DFT results

According to WC, cubic magnesium germanide (remark: doubtful: the gap is so narrow that the bands may be crossed or inverted) has a calculated smallest direct gap of 1.050 eV. In experiments on Mg2Ge (Fm-3m), the smallest direct gap is 1.64 eV.
At the hybrid DFT (HSE06) level, Cd8SSe2Te5 (Pmm2, no. 25) shows a calculated smallest direct gap of 1.185 eV.
According to DFT (r2SCAN), CsZn4P3 (R-3m, no. 166) has a calculated smallest direct gap of 0.884 eV.
According to revTPSS, Sn2Ge3Te5 (Immm, no. 71) (remark: doubtful: the gap is so narrow that the bands may be crossed or inverted) has a calculated smallest direct gap of 0.131 eV.